Computed values

Hf4Zr2CN5 (space group No. 12), (010)-oriented surface, film thickness 4.8 Å
functional: PBEsol
vacuum work function: 3.4 eV

CuS2 (space group R-3m), neutral Cu vacancy, 24-atom cell, Cu-rich
functional: r2SCAN
formation energy E_f: 0.8 eV

Ca3PdGa3Ge2 (space group No. 157), neutral Pd-on-Ge antisite defect, 54-atom supercell, elemental reference states
functional: vdW-DF-cx
remark: doubtful: it includes the strain energy of another functional's geometry
formation energy E_f: -0.2 eV

W2TiMoSe8 (space group No. 8)
functional: HSE06+D3(BJ)
near-Fermi-level density of states (DOS, window half-width ≈ 0.4 eV): 0.180 states/eV per atom

powellite (calcium molybdate), (001)-oriented surface, film thickness 5.7 Å
functional: r2SCAN
E_vac − E_CBM: 3.6 eV

Nb3W2Mo2 (space group No. 166)
functional: PBEsol
average volume per atom: 16 A^3/atom

HfWN2 (space group No. 174)
functional: r2SCAN
average volume per atom: 12 A^3/atom

Ba3ScIr2O9 (space group No. 164)
functional: PBEsol
near-Fermi-level density of states (DOS, window half-width ≈ 0.4 eV): 0.452 states/eV per atom
electron spin polarization in an energy window around EF: -20.07 %
maximum atom-resolved spin moment: 0.816 Bohr magnetons